Calculated properties

Compound	Space group	Case	Functional	Remark	Result
SrPd<sub>5</sub>Ge<sub>2</sub>	Immm	-	TASK	-	density of states within about 0.2 eV of the Fermi energy 0.380 states/eV per atom
Sc<sub>2</sub>Si<sub>3</sub>	Immm	-	optPBE-vdW	-	density of states within about 0.2 eV of the Fermi energy 0.258 states/eV per atom
CuIn<sub>5</sub>	P4/mmm	under biaxial strain of -4.5% in the (100) plane, other dimensions fixed	r²SCAN	-	density of states within about 0.2 eV of the Fermi energy 0.417 states/eV per atom; ΔE vs. the undeformed cell 34.00 meV per atom; mean in-plane stress σ<sub>∥</sub> (positive = tensile) -6.154 GPa
Ti<sub>3</sub>Co<sub>7</sub>	C2/m	under 10 GPa	LAK	-	density of states within about 0.2 eV of the Fermi energy 0.707 states/eV per atom
W<sub>2</sub>Ta<sub>3</sub>Ni	P4/mmm	-	r²SCAN	-	density of states within about 0.2 eV of the Fermi energy 0.888 states/eV per atom
Zr<sub>3</sub>MoC<sub>4</sub>	I4/mmm	-	r²SCAN	-	density of states within about 0.2 eV of the Fermi energy 0.350 states/eV per atom
TiFe<sub>2</sub>Si<sub>3</sub>	Cmmm	-	LDA	-	density of states within about 0.2 eV of the Fermi energy 0.631 states/eV per atom; G<sub>H</sub> 87.21 GPa; Young's modulus E in the Hill approximation 225.2 GPa; isotropic Poisson ratio (VRH) 0.291; isotropic aggregate V<sub>P</sub> 7.664 km/s; aggregate shear-wave velocity V<sub>S</sub> 4.160 km/s
NiCo3Ag3Cu	P-4m2	-	LDA	-	density of states within about 0.2 eV of the Fermi energy 1.159 states/eV per atom; spin polarisation near the Fermi level -72.51 %; maximum local spin moment 1.641 Bohr magnetons
Ti<sub>2</sub>NbVSi<sub>4</sub>	Pmmm	-	OFR2	-	density of states within about 0.2 eV of the Fermi energy 0.534 states/eV per atom
HfW<sub>2</sub>C<sub>2</sub>	R-3m	-	PBEsol	-	density of states within about 0.2 eV of the Fermi energy 0.438 states/eV per atom
TiCo<sub>3</sub>	Pm-3m	keeping the ZrCo<sub>3</sub> lattice	r²SCAN	doubtful	density of states within about 0.2 eV of the Fermi energy 0.748 states/eV per atom; mean carrier speed at the Fermi energy 2.673 10⁵ m/s; spin polarisation near the Fermi level -90.81 %; G<sub>H</sub> 47.91 GPa; Young's modulus E in the Hill approximation 123.1 GPa; C<sub>11</sub> 114.7 GPa
SnGeTe<sub>3</sub>	P-31m	biaxial ε<sub>∥</sub> = -1%, (0001) plane	rev-vdW-DF2	-	density of states within about 0.2 eV of the Fermi energy 0.378 states/eV per atom; ΔE vs. the undeformed cell 1.239 meV per atom; mean in-plane stress σ<sub>∥</sub> (positive = tensile) -0.591 GPa
Sc3RhPd2Ga3	P-62m	-	LDA	-	density of states within about 0.2 eV of the Fermi energy 0.689 states/eV per atom
Ru<sub>4</sub>CoAu<sub>4</sub>	I4/mmm	biaxial ε<sub>∥</sub> = -2.4%, (100) plane	r²SCAN	-	density of states within about 0.2 eV of the Fermi energy 0.789 states/eV per atom; spin polarisation near the Fermi level -18.26 %; maximum local spin moment 2.187 Bohr magnetons
Ti<sub>2</sub>OF<sub>5</sub>	Imm2	-	r²SCAN	-	density of states within about 0.2 eV of the Fermi energy 0.355 states/eV per atom; spin polarisation near the Fermi level 99.43 %; maximum local spin moment 0.499 Bohr magnetons
Sc<sub>4</sub>AlInSi<sub>4</sub>	P4/m	-	r²SCAN	-	density of states within about 0.2 eV of the Fermi energy 0.333 states/eV per atom
Ba<sub>2</sub>SrAu	Pmmn	-	SG4	-	density of states within about 0.2 eV of the Fermi energy 1.167 states/eV per atom
WCo<sub>2</sub>	Fd-3m	ferromagnetic	WC	-	density of states within about 0.2 eV of the Fermi energy 1.638 states/eV per atom; maximum local spin moment 0.004 Bohr magnetons
WNi<sub>4</sub>Al<sub>3</sub>	I4/mmm	-	r²SCAN	-	density of states within about 0.2 eV of the Fermi energy 0.499 states/eV per atom
Sr<sub>2</sub>FeTaO<sub>6</sub>	P4/mmm	biaxial ε<sub>∥</sub> = +3%, (001) plane	vdW-DF-cx	-	density of states within about 0.2 eV of the Fermi energy 0.311 states/eV per atom; spin polarisation near the Fermi level -44.33 %; maximum local spin moment 3.156 Bohr magnetons
Pd<sub>5</sub>Ni	P-62m	-	HSEsol	doubtful: the run may have ended in a false, metastable or unconverged electronic or spin state	density of states within about 0.2 eV of the Fermi energy 0.616 states/eV per atom; spin polarisation near the Fermi level -67.23 %
PtCoO2	R-3m	+1.5% uniaxial strain along [0001]	AM05	-	density of states within about 0.2 eV of the Fermi energy 0.256 states/eV per atom; mean carrier speed at the Fermi energy 4.808 10⁵ m/s; ΔE vs. the undeformed cell 3.915 meV per atom; uniaxial stress σ (positive in tension) 8.064 GPa
Zr<sub>2</sub>NiAu	Pmc2<sub>1</sub>	-	LDA	-	density of states within about 0.2 eV of the Fermi energy 0.988 states/eV per atom
ZrAu<sub>3</sub>S<sub>4</sub>	P-43m	-	r²SCAN	-	density of states within about 0.2 eV of the Fermi energy 0.888 states/eV per atom; G<sub>H</sub> 12.65 GPa; Young's modulus E in the Hill approximation 33.04 GPa; C<sub>11</sub> 63.64 GPa; C<sub>12</sub> 10.64 GPa; C<sub>44</sub> 7.33 GPa